Simulation summary

| Compound | Space group | Functional | Average volume per atom [Å³/atom] |
|---|---|---|---|
| ScB7P8 | Pmm2 | GFN1-xTB (tight binding) | 15.5 |